{"formula": "tetragonal Pt8Ti", "sg": "I4/mmm", "case": "(1 1 0) surface plane", "xc": "DFT (r2SCAN)", "surface energy [J m-2]": 1.9}
{"formula": "orthorhombic GeNd6O24V5", "sg": "Imm2", "xc": "DFT (r2SCAN)", "remark": "4f moments left out; the magnetic order is undecided", "highest magnetic moment on any atom [μ_B]": 0.17, "magnetisation μ_0M [T]": 0.02, "magnetic energy difference ΔE = E_other − E_FM (lowest-energy other order) [meV per magnetic atom]": 0.0}
{"formula": "tetragonal Ga2MgN4Sn", "sg": "P-42_1c", "case": "(1 0 1) surface plane", "xc": "DFT (r2SCAN)", "surface energy [J m-2]": 2.1}
{"formula": "orthorhombic FIrN6", "sg": "Pnma", "xc": "r²SCAN+rVV10", "density [g/cm3]": 3.77, "decomposition energy (negative if stable) [meV per atom]": 108, "cohesive energy per atom [eV/atom]": 4.84}